formula, symmetry, functional, result
monoclinic Ca₃As₂F, C2/c, DFT-r2SCAN, mean Bader basin volume (Ca) 14.4 Å³; mean Bader basin volume (As) 41.8 Å³; mean Bader basin volume (F) 15.0 Å³
triclinic C₂₈H₂₆Si₂, P1̄, DFT-r2SCAN, r2SCAN gap without the coupling 1.02 eV